DFT results

When Sb (P4/mmm) is calculated with RPBE, the electronic density of states near the Fermi level (within about 0.4 eV) is 0.556 states/eV per atom. When γ-triphosphorus pentanitride (Imm2) (-1.2% (001) biaxial strain) is calculated with LDA, the maximum first-shell N–neighbour separation r$_{max}$ is 1.727 angstrom and the ε$_{zz}$ (z normal to the (001) plane) is 0.404 %. When the tin titanium sulfide SnTiS$_{4}$ (P$\bar{3}$m1) is calculated with PBE+D3(BJ), the G$_{Hill}$ is 26.17 GPa, the Young's modulus (Voigt–Reuss–Hill average) is 64.48 GPa, the c$_{11}$ is 138.9 GPa, the c$_{12}$ is 31.91 GPa and the c$_{13}$ is 12.57 GPa. When B2 WMo (Pm-3m) is calculated with LDA, the electronic density of states near the Fermi level (within about 0.2 eV) is 0.516 states/eV per atom and the average electron speed at the Fermi level is 6.596 10⁵ m/s.